monoclinic Sr$_{8}$B$_{7}$O$_{2}$N$_{11}$S$_{4}$ (space group C2) was studied in hybrid DFT (HSE06), where its theoretical smallest direct gap equals 1.90 eV.